We ran SevenNet-l3i5 (machine-learned potential) on Pd$_{2}$K$_{4}$S$_{5}$O (Cm) and found that its volume per atom is 22.5 Å³ per atom. When Zn2SiO4 (willemite, R-3) is measured, the Debye temperature is 815 K (298 K, calorimetric, effective value from heat capacity at room temperature). When Zn$_{2}$SiO$_{4}$ (I$\bar{4}$2m) is calculated with AM05, the Debye temperature (elastic) is 429.2 K. We ran rev-vdW-DF2 on SnCuPdAg (I$\bar{4}$m2) and found that its ΔE$_{f}$ is -0.04 eV per atom. When Co$_{2}$Mo (Fd$\bar{3}$m) is calculated with MS0, the ΔE$_{f}$ is 0.00 eV per atom. When Cu$_{4}$AuHf (F$\bar{4}$3m) is calculated with r²SCAN-L, the D(E) averaged from about 0.2 eV below to about 0.2 eV above E$_{F}$ is 0.508 states/eV per atom. As measured, unstrained SiC (moissanite, P63mc) has a refractive index of 2.69 (single crystal). We ran HSE06+BSE on SiC (P3m1) (+1.5% uniaxial deformation along [11$\bar{2}$0]) and found that its index of refraction n at a wavelength of 589 nm accounting for electron-hole attraction is 2.715. When CSi$_{3}$ (P2/m) is calculated with HSE06, the volume per atom is 14.9 Å³ per atom. In experiments on unstrained Cu0.75Ni0.25 (alloy, Fm-3m), the band gap is 0 eV (metallic, no gap). When NiCu$_{3}$ (Pmm2) (in the Cu$_{3}$Al lattice) is calculated with PBEsol, the computed E$_{gap}$ is 0.00 eV.